| compound | system | method | remark | shortest adsorbate–surface Cl–Ti distance [Å] | largest change in Si-Cl bond length on adsorption [Å] | largest change in Si-Si bond length on adsorption [Å] |
|---|---|---|---|---|---|---|
| Si2Cl6 on clean Ti(0001) | intact molecule, surface coverage 0.84 nm^-2 | r²SCAN+rVV10 | the slab's magnetism is unchecked; the slab's magnetism is probably much exaggerated; at best metastable, as a reacted form is lower in r2SCAN+rVV10 | 2.90 | 0.023 | 0.001 |